With MACE-MPA-0 (machine-learned potential), we obtain for TeSO4 (Ima2) a bulk modulus B0 of 34 GPa.